r2SCAN+rVV10 predicts that the reaction SH* → S* + H* (decomposition of an adsorbed fragment; the group's H moves to a surface As atom that is three or more bonds from its site, and its S atom bonds to a surface In atom that is two bonds from its site) at two bonded surface atoms (In-SH and As-H) on otherwise clean InAs(110) (1.57 nm² cell) (remark: not checked against measurements) has a reaction energy (negative = exothermic) of 0.91 eV and a reaction energy to the product at the most stable site found of 0.74 eV.
DD-PBE0 on HSE06 geometries predicts that N_O-Vac_Y in C-type yttrium oxide (charge +1, spin 1/2, on the Y site with 6 O at a mean 2.28 Å, about C1 symmetry, nucleus: O with 1 N at 1.36 Å and 3 Y at 2.43 to 2.74 Å, 1.36 Å from the atom with the most spin, mean of 2 alike) has a ¹⁷O Fermi contact term of -17.1 MHz, an anisotropic part b of the ¹⁷O hyperfine interaction (A∥ = a_iso + 2b) of -26.5 MHz, a ¹⁷O quadrupolar coupling constant CQ of -11.7 MHz and a N↑ − N↓ in the atom's Voronoi cell of 0.146 electrons.
r2SCAN+rVV10 gives the band of the N-H stretch of NH bonded to Mo and N (mixed with the symmetric N-H stretch of weakly hydrogen-bonded NH2 bonded to N; one mode per cell) at the reacting site after the step O-MoCl4* + N2H4 → O-MoCl3(NHNH2)* + HCl (earlier: MoCl5 binds at O-H and loses Cl as HCl) on hydroxylated (101) face of α-cristobalite SiO2 with 4.9 OH nm⁻² present as single silanols (slab model with a cell area of 1.6 nm²) (remark: such values missed their lab check in r2SCAN+rVV10; the product may have lower forms) a harmonic wavenumber of 3431 cm^-1 and a harmonic vibrational frequency upon H-to-D isotopic substitution of 2509 cm^-1.
rev-vdW-DF2//r2SCAN+rVV10 predicts that the etch step (*Si)GeCl3 + *Si-Cl → *Si-*Si + GeCl4(g), where the two that stay were already bonded before the step (GeCl4 leaving, with a neighbour's Cl; once the site has reacted with 2 HCl) on Cl/Si0.5Ge0.5(100)-(2×1) at a coverage of one Cl on each dimer atom (at the Ge atom initially coordinated to three Cl at 2.15, 2.15 and 2.15 Å and one Si at 2.43 Å, breaking the 2.43 Å bond, 1.22 nm² supercell) (remark: r2SCAN+rVV10 missed its lab check on barriers; includes the strain of a crowded layer; one random arrangement of the alloy) has an activation energy barrier of 1.58 eV and an effective barrier (largest energy rise from an earlier to a later state along the pathway, including desorption) of 1.77 eV.
r2SCAN+rVV10 gives the reaction O-Si(OEt)3* + H2O → O-Si(OH)(OEt)2* + EtOH (co-reactant's ligand exchange; following O-H* + Si(OEt)4 → O-Si(OEt)3* + EtOH; the grafted Si is bonded to one O of the surface) on (0001) surface of α-Al2O3, hydroxylated with 15.3 bridging OH per nm² (computational cell spanning 1.37 nm^2) (remark: not checked against measurements) a ΔE_ads of the pre-reaction complex (negative when bound) of -0.66 eV, an E_rxn (non-interacting reactants to non-interacting products) of 0.07 eV, an energy of reaction with all products still adsorbed, relative to the isolated reactants of -0.55 eV and an E_des of the gas-phase product of 0.62 eV.
rev-vdW-DF2 gives an ordered monolayer of C6H6O (R-OH → RO* + ½ H2, R = phenyl) on clean Rh(111) (coverage 4.02 molecules nm⁻², 2 per surface cell) (remark: a ring has leant over, and binds through its carbons) an average number of bonds to the surface of 4 per molecule, a mean O_ads–Rh_surf bond length of 2.06 Å and a mean C_ads–Rh_surf bond length of 2.22 Å.
HSE06 hybrid DFT predicts that N on O's site next to Na on Mg's site in MgO (Fm-3m) (charge +3, spin 1/2, about C1 symmetry, nucleus: O with 1 N at 1.36 Å, 3 Mg at 2.12 to 2.34 Å and 1 Na at 2.21 Å, 1.36 Å from the atom with the most spin) has a p contribution to the site's PAW-sphere spin magnetisation of 0.129 electrons.
HSE06 hybrid DFT predicts that V_Ga near the interface of SiO2 on the polar faces of GaN (6.0 Å into the GaN from interface 1 (Ga-face (0001) GaN against SiO2), site bonded to 4 N) (remark: one site in one model; not converged with the cell's size; an unsure charge correction; this method missed its lab check) has a Fermi level above the amorphous SiO2 VBM at which charge states -2 and -3 have equal formation energy of 3.19 eV and a thermodynamic transition level (-2/-3), energy below the conduction band minimum of amorphous SiO2 of 4.28 eV.